DFT results

[r2SCAN+rVV10] NH2 adsorbed on bare Ru(0001), coverage 0.99 per nm², intact: shortest N-Ru bond length between adsorbate and surface = 2.11 Å, largest change in N–H bond distance upon adsorption = -0.010 Å